First-principles data

Formula	Symmetry	Case	Functional	sum of Al atomic spin populations [electrons]	sum of Ga atomic spin populations [electrons]	sum of N atomic spin populations [electrons]
wurtzite AlN	P63mc	Ga on Al's site next to a vacancy of N, charge +2, spin 1/2, about Cs symmetry	r²SCAN on HSE06 geometries	0.46	0.22	0.32